DFT results

Formula & Space group & System & Theory & Remark & Cl adsorption energy (BEEF-vdW) [eV] \\
\hline
YNiAl4 & Cmcm & (010) surface, slab: large & BEEF-vdW, on RPBE's structures & - & -2.14 \\
Li$_2$Ag$_4$In$_3$ & C2/m & (001)-oriented surface, slab: large & BEEF-vdW, on RPBE's structures & relaxed again to a volume 8% larger than its try's & -0.98 \\